Crystal	Space group	Functional	Result
CaYNi2P2	P-3m1	r²SCAN	electric field gradient V_zz at Ni 4.14 ×10²¹ V/m²; quadrupole asymmetry parameter for nickel 0.00; magnitude of C_Q(Ni) 16.2 MHz; highest nuclear quadrupole resonance frequency of nickel 8.11 MHz; electric field gradient V_zz at P -0.11 ×10²¹ V/m²; quadrupole asymmetry parameter for phosphorus 0.00
Ti4Rh5Zn	P4/mmm	r²SCAN	electric field gradient V_zz at Zn -1.07 ×10²¹ V/m²; quadrupole asymmetry parameter for zinc 0.00; magnitude of C_Q(Zn) 3.16 MHz; highest nuclear quadrupole resonance frequency of zinc 0.948 MHz
GdCuO2	R-3m	r²SCAN	electric field gradient V_zz at Gd 25.0 ×10²¹ V/m²; quadrupole asymmetry parameter for gadolinium 0.00; magnitude of C_Q(Gd) 767 MHz; highest nuclear quadrupole resonance frequency of gadolinium 384 MHz; electric field gradient V_zz at Cu -9.08 ×10²¹ V/m²; quadrupole asymmetry parameter for copper 0.00
LiCe2HfS5	Cmc2_1	r²SCAN	electric field gradient V_zz at Li 0.20 ×10²¹ V/m²; quadrupole asymmetry parameter for lithium 0.14; magnitude of C_Q(Li) 0.191 MHz; highest nuclear quadrupole resonance frequency of lithium 0.096 MHz; electric field gradient V_zz at Hf -14.1 ×10²¹ V/m²; quadrupole asymmetry parameter for hafnium 0.09
Mg2VF6	P4_2/mnm	r2SCAN+U	electric field gradient V_zz at Mg 0.64 ×10²¹ V/m²; quadrupole asymmetry parameter for magnesium 0.45; magnitude of C_Q(Mg) 3.07 MHz; highest nuclear quadrupole resonance frequency of magnesium 0.889 MHz; electric field gradient V_zz at V 1.36 ×10²¹ V/m²; quadrupole asymmetry parameter for vanadium 0.93
CaRu2Al2B	P4/mmm	r²SCAN	electric field gradient V_zz at B 1.80 ×10²¹ V/m²; quadrupole asymmetry parameter for boron 0.00; magnitude of C_Q(B) 1.76 MHz; highest nuclear quadrupole resonance frequency of boron 0.882 MHz
Ba2UPuO6	I4/m	r2SCAN+U	electric field gradient V_zz at Ba -13.4 ×10²¹ V/m²; quadrupole asymmetry parameter for barium 0.04; magnitude of C_Q(Ba) 76.2 MHz; highest nuclear quadrupole resonance frequency of barium 38.1 MHz
scheelite-type NaLaW2O8	I-4	r²SCAN	electric field gradient V_zz at Na -0.32 ×10²¹ V/m²; quadrupole asymmetry parameter for sodium 0.00; magnitude of C_Q(Na) 0.803 MHz; highest nuclear quadrupole resonance frequency of sodium 0.401 MHz; electric field gradient V_zz at La -7.58 ×10²¹ V/m²; quadrupole asymmetry parameter for lanthanum 0.00